Compound & Symmetry & Case & Functional & Remark & Result & observed \\
\hline
Al₄GaInN₆ & Cm & - & MACE-MPA-0 (machine-learned potential) & - & compression modulus 174 GPa & - \\
NbTiC₂ & P2/m & - & PET-OMAD-S (machine-learned potential) & - & Debye temperature Θ_D from the average sound velocity 732.8 K & - \\
alumotantite (TaAlO₄) & - & - & r2SCAN & - & calculated largest spacing between adjacent energy levels near the Fermi level 3.859 eV; calculated HOMO-LUMO energy gap ΔE_HL 3.859 eV & - \\
ordered Sc₀.₂₅Ga₀.₂₅Al₀.₅N & Pm & neutral N vacancy (next to 1 Al, 1 Ga and 2 Sc), biaxially strained by +3% in the (010) plane ({11-20} in parent hexagonal indices), supercell of 32 atoms & r2SCAN & - & calculated largest spacing between adjacent energy levels near the Fermi level 1.279 eV; calculated HOMO-LUMO energy gap ΔE_HL 0.685 eV & - \\
beta-Ge3N4 & P63/m & (0001) surface, 6.2 Å film & PBEsol & - & ionization potential 6.26 eV & - \\
ilmenite CdSnO3 & R-3 & (11-20) surface, 11.0 Å film & r2SCAN & - & surface energy γ 1.35 J m⁻² & - \\
monoclinic NiP₂ & C2/c & (001) surface plane, slab thickness = 9.7 Å & HSE06 & doubtful & calculated bandgap energy 0.00 eV & bulk NiP2 (C2/c): optical gap = 0.73 eV (298 K) \\
AlGaNP & R3m & (112̄0) surface plane, slab thickness = 8.6 Å & r2SCAN & - & ionization potential 4.82 eV & - \\
NbAg₂NaTe₄ & Fmm2 & - & PBEsol & - & volume 32.8 Å3/atom & - \\
Zr3GeO8 & I-42m & neutral Zr vacancy (4-fold site), 24-atom cell & PBE & - & total magnetization of the cell 4 μB; largest local spin magnetic moment μ_spin 0.832 μB & - \\
HfSiC₂ & R3m & (112̄0) surface plane, slab thickness = 4.9 Å & PBE & doubtful: it includes the strain energy of another functional's geometry & surface energy γ 1.78 J m⁻² & - \\
TiPt2S2Se4 & Cm & sheet, 2 layers & PBE+D3(BJ) & - & cleaving energy 0.57 J m⁻² & - \\